According to DFT (LDA), GeH₄ (space group I4̄3m) has a computed VBM–CBM gap of 5.78 eV.
At the DFT-PBEsol level, Mn₅Zn (space group Cmmm) (on the lattice of Mn5Al) shows a longitudinal acoustic velocity (polycrystalline average) of 6.035 km/s, a polycrystalline transverse sound velocity of 2.989 km/s and a Debye temperature from elastic constants of 448.4 K.
At the r2SCAN+D3(BJ) level, AgAuBr₅ (space group C2/m) (-0.8% biaxial strain in the (100) plane) shows a volume per atom of 31.5 Å^3/atom.
At the hybrid DFT (HSE06) level, ordered HfFeIrAl₀.₅Ga₀.₅ (space group P4̄m2) shows a computed VBM–CBM gap of 1.31 eV.
At the PET-OMat-S (machine-learned potential) level, Zr6IrBiSb (space group P-6) shows a volume per atom of 22.4 Å^3/atom.
When Ba0.5Sr0.5TiO3 (alloy, Pm-3m) is measured, the optical gap is 3.96 eV (film). According to DFT (r2SCAN), ordered Ba₀.₅Sr₀.₅TiO₃ (space group Pmm2) has a computed VBM–CBM gap of 2.21 eV.
According to DFT (r2SCAN), AlGe₂Mo₂Pd₃W (space group Pm) has an E_form of -0.04 eV per atom.
At the hybrid DFT (HSE06) level, Ag₂CuFeO₈Sb₂ (space group P4̄) (remark: doubtful: it relaxed to a cell whose proportions differ from the given one's by over 8%) shows an E_form of -0.87 eV per atom.